Computed values

GeSb (Pmna)
functional: PBEsol
volume per atom: 23.6 Å³/atom

Hg2Mg3S4Se (R3m), +3% shear strain between [11-20] and [0001]
functional: PBEsol
electron effective mass m*: 0.10 m0